Simulation summary

Formula  Case  Method  Remark  Result
a-Al2O3 with a surface OH coverage of 7.2 per nm²  trimethylindium adsorbed, 1.11 nm² cell  transition-state theory on HSE06-D3(BJ)//r2SCAN+rVV10  not checked against measurements; includes a surface proton's move; one patch of a glass that a learned potential made; the slab has a lower form  Arrhenius activation energy of molecular desorption (250 °C) 1.24 eV; log10 of the rate constant of molecular desorption in s⁻¹ (150 °C) 3.2; log10 of the rate constant of molecular desorption in s⁻¹ (250 °C) 6.1; log10 of the rate constant of molecular desorption in s⁻¹ (350 °C) 8.0; log10 of the rate constant of molecular desorption in s⁻¹ (450 °C) 9.3
methylated amorphous SiO2 as a model for SiOCH, with 2.8 Si–CH3 nm⁻² and 1.4 OH nm⁻²  Hf(NO3)4 adsorbed, 1.45 nm² cell  transition-state theory on r2SCAN+rVV10  not checked against measurements; one patch of a glass that a learned potential made; the slab may have a lower form  Arrhenius activation energy of molecular desorption (250 °C) 0.98 eV; log10 of the prefactor of molecular desorption in s⁻¹ (250 °C) 19.4; log10 of the rate constant of molecular desorption in s⁻¹ (150 °C) 7.7; log10 of the rate constant of molecular desorption in s⁻¹ (250 °C) 9.9; log10 of the rate constant of molecular desorption in s⁻¹ (350 °C) 11.4; log10 of the rate constant of molecular desorption in s⁻¹ (450 °C) 12.5
a-HfO2 with a surface OH coverage of 6.7 per nm²  MoCl5 adsorbed on a full inhibitor layer of acetic acid (bound by AcOH + OH* → C2H3O2* + H2O; 6.7 per nm²), less one molecule per cell,, 1.19 nm² cell  transition-state theory on HSE06-D3(BJ)//r2SCAN+rVV10  not checked against measurements; one patch of a glass that a learned potential made; with estimated vibrations  Arrhenius activation energy of molecular desorption (400 °C) 1.45 eV; log10 of the rate constant of molecular desorption in s⁻¹ (250 °C) 5.1; log10 of the rate constant of molecular desorption in s⁻¹ (400 °C) 8.2; log10 of the rate constant of molecular desorption in s⁻¹ (550 °C) 10.2
bare W(110)  MoCl5 adsorbed on a full inhibitor layer of acetylacetone (enol) (bound by Hacac → C5H7O2* + ½ H2; 2.7 per nm²), less one molecule per cell,, 1.48 nm² cell  transition-state theory on rev-vdW-DF2//r2SCAN+rVV10  not checked against measurements; with estimated vibrations  Arrhenius activation energy of molecular desorption (400 °C) 6.06 eV; log10 of the rate constant of molecular desorption in s⁻¹ (250 °C) -39.7; log10 of the rate constant of molecular desorption in s⁻¹ (400 °C) -26.7; log10 of the rate constant of molecular desorption in s⁻¹ (550 °C) -18.4
clean ruthenium (0001) surface  tricarbonyl(trimethylenemethane)ruthenium adsorbed on a full inhibitor layer of butylamine (bound by BuNH2 → C4H10N* + ½ H2; 2.5 per nm²), less one molecule per cell,, 1.57 nm² cell  transition-state theory on rev-vdW-DF2//r2SCAN+rVV10  not checked against measurements; with estimated vibrations  Arrhenius activation energy of molecular desorption (250 °C) 3.41 eV; log10 of the rate constant of molecular desorption in s⁻¹ (150 °C) -22.5; log10 of the rate constant of molecular desorption in s⁻¹ (250 °C) -14.7; log10 of the rate constant of molecular desorption in s⁻¹ (350 °C) -9.4
clean (100)-oriented TiN surface  MoCl5 adsorbed on a full inhibitor layer of ethanol (bound by EtOH → C2H5O* + ½ H2; 6.7 per nm²), less one molecule per cell,, 1.78 nm² cell  transition-state theory on r2SCAN+rVV10  not checked against measurements; with estimated vibrations  Arrhenius activation energy of molecular desorption (400 °C) 3.02 eV; log10 of the prefactor of molecular desorption in s⁻¹ (400 °C) 19.3; log10 of the rate constant of molecular desorption in s⁻¹ (250 °C) -9.8; log10 of the rate constant of molecular desorption in s⁻¹ (400 °C) -3.3; log10 of the rate constant of molecular desorption in s⁻¹ (550 °C) 0.8
bare Pt(111)  tricarbonyl(trimethylenemethane)ruthenium adsorbed on a full inhibitor layer of acetylacetone (enol) (bound by Hacac → C5H7O2* + ½ H2; 2.4 per nm²), less one molecule per cell,, 1.67 nm² cell  transition-state theory on rev-vdW-DF2//r2SCAN+rVV10  not checked against measurements; with estimated vibrations  Arrhenius activation energy of molecular desorption (250 °C) 2.05 eV; log10 of the rate constant of molecular desorption in s⁻¹ (150 °C) -5.6; log10 of the rate constant of molecular desorption in s⁻¹ (250 °C) -0.9; log10 of the rate constant of molecular desorption in s⁻¹ (350 °C) 2.3
(0001) surface of β-Si3N4 with 6.0 OH and 6.0 NH groups per square nanometre  tris(acetylacetonato)ruthenium adsorbed, 1.50 nm² cell  transition-state theory on r2SCAN+rVV10  not checked against measurements; a lower, reacted state exists; the slab has a lower form  Arrhenius activation energy of molecular desorption (250 °C) 0.88 eV; log10 of the prefactor of molecular desorption in s⁻¹ (250 °C) 19.9; log10 of the rate constant of molecular desorption in s⁻¹ (150 °C) 9.3; log10 of the rate constant of molecular desorption in s⁻¹ (250 °C) 11.3; log10 of the rate constant of molecular desorption in s⁻¹ (350 °C) 12.7
hydroxylated monoclinic ZrO2(-111), with 4.5 bridging OH per nm²  MoCl5 adsorbed on a full inhibitor layer of acetylacetone (enol) (bound by Hacac + OH* → C5H7O2* + H2O; 3.0 per nm²), 1.33 nm² cell  transition-state theory on HSE06-D3(BJ)//r2SCAN+rVV10  not checked against measurements; the adsorbed precursor is ionized, so this holds only at about one per cell; with estimated vibrations  Arrhenius activation energy of molecular desorption (400 °C) 0.54 eV; log10 of the rate constant of molecular desorption in s⁻¹ (250 °C) 11.3; log10 of the rate constant of molecular desorption in s⁻¹ (400 °C) 12.5; log10 of the rate constant of molecular desorption in s⁻¹ (550 °C) 13.2
clean molybdenum (110) surface  H2 adsorbed on a full inhibitor layer of 1,3-dimethylimidazol-2-ylidene (bound by IMe → C5H7N2* + ½ H2; 2.6 per nm²), 1.54 nm² cell  transition-state theory on optB88-vdW//r2SCAN+rVV10  r2SCAN+rVV10 missed its lab check on layers' densities and losses  Arrhenius activation energy of molecular desorption (250 °C) 0.02 eV; log10 of the rate constant of molecular desorption in s⁻¹ (150 °C) 12.5; log10 of the rate constant of molecular desorption in s⁻¹ (250 °C) 12.5; log10 of the rate constant of molecular desorption in s⁻¹ (350 °C) 12.6; log10 of the rate constant of molecular desorption in s⁻¹ (450 °C) 12.6